Calculated properties

NaGd2Al3Si2O12 [I41/acd] by r²SCAN → cell volume per atom 10.7 Å^3/atom
CO2-V by r²SCAN+rVV10 → shear modulus G 139 GPa, Young's modulus 325 GPa [expt.: CO2 (solid, Pa-3): Young's modulus 13.12 GPa (80 K)]